orthorhombic CaLiAuAl [Cmc2$_1$] by PBEsol => bulk modulus K 47 GPa